Computed values

A Na-on-Nb substitution in M-fergusonite LuNbO4 (substituted fraction x = 1/4) was studied in GGA-PBEsol, where its energy of substitution equals 12.13 eV.

A Cl-on-F substitution in Rb2ZrF6 [P-3m1, no. 164] (substituted fraction x = 1/18) was studied in GGA-PBEsol, where its energy of substitution equals 2.28 eV.

An In-on-Hg substitution (site 4 of 4) in Hg4STe3 [R3m, no. 160] (substituted fraction x = 1/16) was studied in HSE06 (remark: doubtful: it includes the strain energy of another functional's geometry), where its energy of substitution equals -0.47 eV.

An As-on-S substitution in HgTl4S2 [P-1, no. 2] (substituted fraction x = 1/10) was studied in r²SCAN, where its energy of substitution equals 1.94 eV.

Within BEEF-vdW, an Al-on-Sn substitution in NiCuSn2 [P-3m1, no. 164] (substituted fraction x = 1/18) (remark: doubtful: it includes the strain energy of another functional's geometry) is found to have an energy of substitution of 0.00 eV.

Within r²SCAN+D3(BJ)-ATM, a Cl-on-S substitution (site 1 of 5) in Sn3PtS5Se3 [Pm, no. 6] (substituted fraction x = 1/10) is found to have an energy of substitution of -0.19 eV.

An In-on-Pd substitution in Co3Pt2Pd2Ni [P-4m2, no. 115] (substituted fraction x = 1/8) was studied in PET-OMat-S (machine-learned potential), where its energy of substitution equals -0.03 eV.

Within HSE06, a Pb-on-Ga substitution in BaAgGaGe2 [I-4m2, no. 119] (substituted fraction x = 1/5) (remark: doubtful: it includes the strain energy of another functional's geometry) is found to have an energy of substitution of 0.62 eV.

Lu substituting for Sc in ScAgZn2 [Fm-3m] (1 in 8) was studied in SOGGA11, where its energy of substitution equals 0.16 eV.

Within GGA-PBEsol, Lu substituting for Mg in AlB2-type MgB2 [P6/mmm] (1 in 24) is found to have an energy of substitution of -1.73 eV.

Within rMS-RPBEl, Zn substituting for Sc in rock-salt ScSe [Fm-3m] (1 in 16) (remark: doubtful: it includes the strain energy of another functional's geometry) is found to have an energy of substitution of 2.09 eV.

Within HSE06, a Sb-on-P substitution (site 2 of 4) in In2GaP2As [Cm, no. 8] (substituted fraction x = 1/12) (remark: doubtful: it includes the strain energy of another functional's geometry) is found to have an energy of substitution of 0.71 eV.

An Ag-on-S substitution in orthorhombic InS (substituted fraction x = 1/16) was studied in GGA-PBEsol (remark: doubtful), where its energy of substitution equals 2.39 eV.

Ru substituting for Co in TaCoAl5 [P4/mmm] (1 in 4) was studied in r²SCAN+rVV10, where its energy of substitution equals -0.52 eV.

A Zr-on-Sr substitution in Ba4SrCa3 [P4/mmm, no. 123] (substituted fraction x = 1/4) was studied in GGA-PBEsol, where its energy of substitution equals 2.09 eV.

A Zr-on-La substitution in Ba2LaTaO6 [R-3, no. 148] (substituted fraction x = 1/4) was studied in optB88-vdW (remark: doubtful: it includes the strain energy of another functional's geometry), where its energy of substitution equals 0.66 eV.

A Ti-on-vanadium substitution in Mg2VNi9 [P4/mmm, no. 123] (substituted fraction x = 1/4) was studied in GAM (remark: doubtful: it includes the strain energy of another functional's geometry), where its energy of substitution equals -0.30 eV.

A Si-on-Ga substitution (site 1 of 3) in Sr2PtPd3Ga4 [P-4m2, no. 115] (substituted fraction x = 1/16) was studied in r²SCAN+SOC (remark: doubtful: it includes the strain energy of another functional's geometry), where its energy of substitution equals 0.13 eV.

Within GGA-PBEsol, a Ga-on-Al substitution in TiTaAl2 [P4/mmm, no. 123] (substituted fraction x = 1/16) is found to have an energy of substitution of -0.07 eV.

Ti substituting for Ta in M-type GdTaO4 [C2/c] (1 in 4) was studied in PET-OMat-S (machine-learned potential), where its energy of substitution equals 1.52 eV.

Within r²SCAN-L, a W-on-Ir substitution in Cr3Ir [Pm-3n, no. 223] (substituted fraction x = 1/8) is found to have an energy of substitution of 0.75 eV.

Ga substituting for Sn in Hf3Sn2S2Se8 [P-3m1] (1 in 6) was studied in GGA-PBEsol (remark: doubtful: it includes the strain energy of another functional's geometry), where its energy of substitution equals 0.28 eV.

An As-on-Si substitution in Zr2Si2TeSe [P4mm, no. 99] (substituted fraction x = 1/8) was studied in r²SCAN, where its energy of substitution equals -0.26 eV.

A Ga-on-In substitution in La2Pt2In [P4/mbm, no. 127] (substituted fraction x = 1/6) was studied in r²SCAN, where its energy of substitution equals 0.39 eV.

A Ge-on-In substitution in Pd3In [Pm-3m, no. 221] (substituted fraction x = 1/8) was studied in HSE06, where its energy of substitution equals 0.52 eV.

Within GGA-PBEsol, a P-on-Se substitution (site 1 of 5) in HfSSe [P1, no. 1] (substituted fraction x = 1/10) (remark: doubtful: it includes the strain energy of another functional's geometry) is found to have an energy of substitution of 1.92 eV.

Within r²SCAN, Pt substituting for Ge in Mn3Ge [Pm-3m] (1 in 8) (remark: doubtful) is found to have an energy of substitution of -0.66 eV.

Cd substituting for Ga in Y4PdAg2Ga [R-3m] (1 in 4) was studied in GGA-PBEsol, where its energy of substitution equals 0.58 eV.

Within r²SCAN, a Br-on-S substitution in CdZn2STe2 [Imm2, no. 44] (substituted fraction x = 1/5) is found to have an energy of substitution of 1.18 eV.

Si substituting for Ge in Cu2CdGeS4 [I-42m] (1 in 4) was studied in HSE06 (remark: doubtful: it includes the strain energy of another functional's geometry), where its energy of substitution equals -0.94 eV.

A Nb-on-W substitution in CaWO4 [C2/c, no. 15] (substituted fraction x = 1/4) was studied in HSE06 (remark: doubtful: it includes the strain energy of another functional's geometry), where its energy of substitution equals 1.08 eV.

Within r²SCAN+rVV10, an In-on-Al substitution in YGaAl2 [P4/mmm, no. 123] (substituted fraction x = 1/16) is found to have an energy of substitution of 0.03 eV.